| compound | system | method | remark | thermochemical threshold energy at 0 K [eV] |
|---|---|---|---|---|
| gas-phase dissociative electron attachment e⁻ + Ru(allyl)Br(CO)3 → RuBr(CO)3 + allyl⁻ | - | r²SCAN-D4//ωB97X-D3(BJ) | not checked against measurements | 2.10 |
| gas-phase DEA reaction P(O)H2 + e⁻ → PH2⁻ + O | - | r²SCAN-D4//ωB97X-D3(BJ) | not checked against measurements | 3.63 |
| gas-phase dissociative electron attachment e⁻ + GeCl3(OPh) → GeCl3 + OPh⁻ | - | ωB97M-V//ωB97X-D3(BJ) | not checked against measurements | 0.62 |
| the gas-phase dissociative ionization e⁻ + SiEt3Cl → SiEt2Cl + C2H5⁺ + 2 e⁻ | - | ωB97M-V//ωB97X-D3(BJ) | not checked against measurements | 11.86 |
| gas-phase dissociative electron attachment e⁻ + GaMe2(Me-amd) → GaMe2 + Me-amd⁻ | Me-amd: N,N'-dimethylacetamidinato | B2GP-PLYP-D3(BJ)//ωB97X-D3(BJ) | not checked against measurements | 2.58 |
| the gas-phase ion-pair formation e⁻ + ReO → Re⁺ + O⁻ + e⁻ | - | CCSD(T)//ωB97X-D3(BJ) | not checked against measurements; some of this molecule's thresholds have a large triples correction; a ground state's spin is unsure; lacks the spin-orbit correction | 11.17 |
| gas-phase electron-impact dissociative ionization HOCH2CH2OH + e⁻ → H⁺ + HOCH2CH2O + 2e⁻ | parent molecule: ethylene glycol | CCSD(T)//ωB97X-D3(BJ) | - | 18.08 |
| gas-phase dissociative ionization e⁻ + ZrCpF → ZrCp⁺ + F + 2 e⁻ | - | ωB97M-V//ωB97X-D3(BJ) | not checked against measurements | 12.28 |
| gas-phase electron-impact dissociative ionization SnF(OH) + e⁻ → OH⁺ + SnF + 2e⁻ | - | B2GP-PLYP-D3(BJ)//ωB97X-D3(BJ) | not checked against measurements | 17.05 |
| the gas-phase ion-pair formation e⁻ + GaMe(NCO) → Ga(NCO)⁻ + CH3⁺ + e⁻ | - | B2GP-PLYP-D3(BJ)//ωB97X-D3(BJ) | not checked against measurements | 10.37 |
| gas-phase DEA reaction HfH2Cl + e⁻ → HfHCl⁻ + H | - | CCSD(T)//ωB97X-D3(BJ) | not checked against measurements | 2.06 |
| electron-impact ion-pair formation from gas-phase Hf(NH2)4 yielding Hf(NH2)3⁺ and NH2⁻ | - | r²SCAN-D4//ωB97X-D3(BJ) | not checked against measurements | 9.65 |
| gas-phase electron-impact dissociative ionization SbClBr2 + e⁻ → Br⁺ + SbClBr + 2e⁻ | - | CCSD(T)//ωB97X-D3(BJ) | not checked against measurements | 14.41 |
| CoF + O⁻ channel of DEA to gaseous CoOF | - | ωB97M-V//ωB97X-D3(BJ) | not checked against measurements; unsure, as CCSD(T) disagrees; a ground state's spin is unsure; spin-contaminated | 2.65 |
| gas-phase dissociative electron attachment e⁻ + SiH3(NEtMe) → SiH2(NEtMe) + H⁻ | - | PBE0-D3(BJ)//ωB97X-D3(BJ) | not checked against measurements | 2.98 |
| the gas-phase ion-pair formation e⁻ + SnMe3(CH2SiMe3) → SnMe2(CH2SiMe3)⁺ + CH3⁻ + e⁻ | - | PBE0-D3(BJ)//ωB97X-D3(BJ) | not checked against measurements | 8.89 |
| the gas-phase dissociative ionization e⁻ + SnMe2 → SnMe + CH3⁺ + 2 e⁻ | - | CCSD(T)//ωB97X-D3(BJ) | not checked against measurements | 12.17 |
| gas-phase ion-pair formation e⁻ + GeHMeCl2 → GeHCl2⁻ + CH3⁺ + e⁻ | - | CCSD(T)//ωB97X-D3(BJ) | not checked against measurements | 10.22 |
| gas-phase electron-impact dissociative ionization HfClBr3 + e⁻ → Cl⁺ + HfBr3 + 2e⁻ | - | r²SCAN-D4//ωB97X-D3(BJ) | not checked against measurements | 18.26 |
| the gas-phase dissociative ionization e⁻ + BiOF → BiF⁺ + O + 2 e⁻ | - | ωB97M-V//ωB97X-D3(BJ) | not checked against measurements | 11.81 |
| gas-phase DEA reaction TaHF4 + e⁻ → TaHF3⁻ + F | - | B2GP-PLYP-D3(BJ)//ωB97X-D3(BJ) | not checked against measurements | 4.86 |
| gas-phase dipolar dissociation e⁻ + W(CO)3 → W(CO)2⁻ + CO⁺ + e⁻ | - | CCSD(T)//ωB97X-D3(BJ) | not checked against measurements | 14.98 |
| gas-phase dissociative electron attachment e⁻ + AlH(nBu) → AlH + nBu⁻ | - | ωB97M-V//ωB97X-D3(BJ) | not checked against measurements | 1.67 |
| the gas-phase dissociative ionization e⁻ + CHFCl2 → CFCl2⁺ + H + 2 e⁻ | - | ωB97M-V//ωB97X-D3(BJ) | - | 12.22 |